DFT results

PET-OMAD-S (machine-learned potential) predicts that Pb4SSeTe2 (C2/m) has an E_form of -0.45 eV atom⁻¹.
LDA gives rhombohedral PbHfCSn (R3m) an E_form of 0.27 eV atom⁻¹.